Simulation summary

Ag2SrTa2O7 (space group C2/m) by DFT (r2SCAN) → G 57.5 GPa, E 151 GPa
LiBa2In (space group Fm-3m) by DFT (r2SCAN) → formation enthalpy -0.30 eV per atom
Fe2Cr2O5F3 (space group Amm2) by r2SCAN+U → computed bandgap energy 0.00 eV
TmAg2Tl (space group #225) by DFT (r2SCAN) → V/N 20.9 Å³/atom
La2NiCoO6 (space group #148) by r2SCAN+U → maximum on-site magnetic moment 1.54 Bohr magnetons, spontaneous magnetization 0.31 T, energy change from FM to the most stable non-FM ordering 50 meV per magnetic atom
Cs2AgPS4 (space group P21/m) by r2SCAN+rVV10 → formation enthalpy -0.92 eV per atom
Fr2Rb2OBr2 (space group #189) by r2SCAN+rVV10 → computed Eg^dir 1.51 eV
Mn5Co8Ge3 (space group I4/mmm) by DFT (r2SCAN) → ρ_calc 8.71 g cm⁻³, atomization energy per atom 4.34 eV per atom, density of states at the Fermi level 0.35 per eV per atom